Computed values

| compound | case | method | remark | ΔEf(min) + ΔEm(long-range) for charge state +2 [eV] |
|---|---|---|---|---|
| an O vacancy in amorphous InGaZnO4 (cooled at 270 K/ps) | 168-atom sample no. 2, Fermi level at the conduction band minimum, against ½O2 | HSE06 (relaxed in HSE06) | a learned potential made the glass; not checked against measurements; corrected for the glass's own relaxation | 3.64 |